Computed values

B2 AlSc, Ti_Sc defect, 1 out of 16 / PET-MAD-S 1.6 (machine-learned potential) / substitution energy 0.60 eV
hexagonal titanium diboride, W_Ti defect, 1 out of 8 / GGA-PBE (remark: doubtful: it includes the strain energy of another functional's geometry) / substitution energy 2.16 eV
Zn3Si2GeN6 (space group No. 157), In_Si defect, 1 out of 6 / r²SCAN / substitution energy 2.45 eV
GeSi4C5 (space group P3m1), Ga substituting for Si (site 2 of 4), 1 in 16 / r²SCAN+rVV10+SOC (remark: doubtful) / substitution energy 2.42 eV
GeSi5N8 (space group I-4), B substituting for Si (site 2 of 2), 1 in 10 / PBE+D3(BJ) (remark: doubtful: it includes the strain energy of another functional's geometry) / substitution energy 2.78 eV
indium gallium selenide In2GaSe3 (space group No. 1), Ge_Ga defect (site 2 of 2), 1 out of 6 / MACE-MPA-0+D3(BJ) (machine-learned potential) / substitution energy 0.86 eV
indium aluminum arsenide In2AlAs3 (space group No. 8), Pb_Al defect, 1 out of 5 / PET-OMAD-S (machine-learned potential) / substitution energy 1.52 eV
YScTa2O8 (space group P2), Mo substituting for Ta (site 1 of 2), 1 in 4 / optB88-vdW (remark: doubtful: it includes the strain energy of another functional's geometry) / substitution energy 4.07 eV
beta-silicon nitride, Ge_N defect (site 2 of 2), 1 out of 16 / MACE-MPA-0 (machine-learned potential) / substitution energy 7.06 eV
hafnium titanium nitride HfTi2N3 (space group No. 139), B_N defect (next to 4 Hf and 2 Ti), 1 out of 15 / r²SCAN / substitution energy 3.18 eV
calcium chloride (CaCl2) (space group No. 166), S_Cl defect, 1 out of 32 / SevenNet-l3i5+D3(BJ) (machine-learned potential) / substitution energy 2.60 eV
ordered Mg0.6Zn0.4O (space group No. 71), Ga_Zn defect, 1 out of 10 / GGA-PBE / substitution energy 0.95 eV
ordered W0.5Mo0.5Se2 (space group No. 187), Ta_W defect, 1 out of 4 / GGA-PBE (remark: doubtful: it includes the strain energy of another functional's geometry) / substitution energy -0.74 eV
stishovite (SiO2) (space group P42/mnm), Al substituting for Si, 1 in 8 / GGA-PBE / substitution energy 0.83 eV
tantalum niobium silicide Ta2NbSi6 (space group No. 21), Zr_Nb defect, 1 out of 4 / GGA-PBE / substitution energy 0.08 eV
ordered Zr0.5Ti0.5Si (space group No. 31), Bi_Si defect (next to 2 Si, 4 Ti and 3 Zr), 1 out of 16 / GGA-PBE / substitution energy 2.89 eV